MoTa [R-3m, rhombohedral] by LDA (remark: doubtful: it includes the strain energy of another functional's geometry) -> formation energy -0.10 eV per atom
MoTiLi2O4 [P-6m2, hexagonal] by PBEsol -> spin polarization ratio near the Fermi energy -33.41 %
Sn3La5 [P63/mcm, hexagonal], +3% biaxial strain in (10-10), no Poisson relaxation by PBEsol -> nearest-neighbor distance averaged over all atoms 3.300 Å, shortest Sn–neighbor distance in the first coordination shell 3.243 Å, longest Sn–X distance (X = first-shell neighbor) 4.129 Å
ZnNaAs [P4/nmm, tetragonal], +1.5% equibiaxial strain in (001) by HSE06@PBE -> computed smallest valence-to-conduction band gap at the same k-point 1.171 eV
ordered Ge0.25Si0.75O2 [Pmmm, orthorhombic], at a pressure of 15 GPa by GW (G0W0 from PBEsol) -> computed band gap Eg 7.51 eV
ordered ZnSe0.5Te0.5 [P3m1, trigonal] by PBE -> Debye temperature from elastic constants 235.2 K
WTa3Se6Te2 [P3m1] by r2SCAN -> computed band gap Eg 0.00 eV
VHfO4 [Cmmm, orthorhombic] by PBEsol -> a-axis length 6.527 Å, b lattice parameter 6.590 Å, c 3.080 Å, mass density 7.356 g/cm^3, nearest-neighbor distance averaged over all atoms 1.951 Å